Computed values

Within r2SCAN meta-GGA, the (11-20) surface of HgTiO3 (R3c) is found to have a γ_surf of 0.92 J/m2. Within r2SCAN meta-GGA, GaFe₃Sb₂ (P6/mmm) is found to have a net spin moment of 1.20 Bohr magnetons per atom. Within r2SCAN meta-GGA, Al₄MnCo₄Mg₄Ge₃O₂₄ (R3̄) is found to have a site magnetic moment (max.) of 2.58 μ_B, a saturation magnetization of 0.00 T and an energy by which FM order is favored over the best competing order of -28 meV per magnetic atom. Within r2SCAN+rVV10, a SnSrSe₂(110) slab (P4/mmm) is found to have a γ_surf of 0.42 J/m2. Within r2SCAN+U, MoCeO₃ (Pnma) is found to have a ΔEf of -2.94 eV/atom. Co2VSi (Fm-3m) was studied in r2SCAN meta-GGA, where its compression modulus equals 242 GPa. NiLiSiO₄ (Pnma) was studied in r2SCAN+U, where its V/N equals 9.3 Å^3/atom. Within r2SCAN meta-GGA, Sr5P2O2 (Cmmm) is found to have a mass density of 3.97 g cm⁻³, an E_compound − E_competing phases of 77 meV per atom and a cohesive energy per atom of 4.35 eV/atom. Within r2SCAN meta-GGA, GaMn₄V₃ (R3) is found to have a calculated VBM–CBM gap of 0.00 eV. Within derived from diffusion Monte Carlo on cohesion (with LDA's fixed nodes) and from the RPA on formation and cohesion (on r2SCAN's orbitals), B₂O₂S (Cm) is found to have a cohesive-energy deficit in the random-phase approximation (RPA) of 0.34 eV/atom. Within r2SCAN+rVV10, bromine (Br) (Cmcm) (spin polarisation off) is found to have a calculated direct band gap of 1.73 eV. FeRuIrAl (P4mm) was studied in r2SCAN meta-GGA, where its mass density equals 11.70 g cm⁻³, its E_compound − E_competing phases equals 58 meV per atom, its cohesive energy per atom equals 5.93 eV/atom and its DOS at the Fermi level equals 0.36 per eV per atom. Au₃LaC₃ (P2/m) was studied in r2SCAN meta-GGA, where its ΔEf equals 0.16 eV/atom. Within r2SCAN meta-GGA, Al₃RuCr (Pm3̄m) is found to have a site magnetic moment (max.) of 2.99 μ_B, a saturation magnetization of 0.51 T, a magnitude of the spin polarization at the Fermi level of 15 % and an energy by which FM order is favored over the best competing order of 91 meV per magnetic atom. Within r2SCAN meta-GGA, Zr₂Cu₂O₅ (P2₁) (spin polarisation off) is found to have a ΔEf of -2.60 eV/atom. Within r2SCAN+U, V₂Cu₅O₁₀ (P3̄m1) (remark: the magnetic order is undecided) is found to have a site magnetic moment (max.) of 0.71 μ_B, a saturation magnetization of 0.00 T and an energy by which FM order is favored over the best competing order of -17 meV per magnetic atom.